First-principles data

## KGdBeSe3 (Cmcm)
r2SCAN+rVV10 shifted to the HSE06 gap results
real part of the refractive index for E ∥ a at 589 nm: 2.49
refractive index n along [010] at λ = 589 nm: 2.30
n (E ∥ c, λ = 589 nm): 2.47

## Cr₂Sc₅C₇ (Cmmm, No. 65)
DFT (r2SCAN) results
remark: metallic, and in good metals electrons carry most of the heat
K/G: 1.48
longitudinal sound velocity: 8.39 km/s
transverse sound velocity: 5.00 km/s
Debye sound velocity vD: 5.53 km/s
characteristic Debye temperature Θ: 724 K
minimum lattice contribution to the thermal conductivity: 2.0 W m-1 K-1

## Y4MgGa12 (Im-3m)
DFT (r2SCAN) results
average Bader volume per Y atom: 16.2 Å3
average Bader volume per Mg atom: 6.5 Å3
average Bader volume per Ga atom: 21.5 Å3

## FeEu₂SbO₇ (Imma, No. 74)
r2SCAN+U results
saturation magnetization: 1.01 T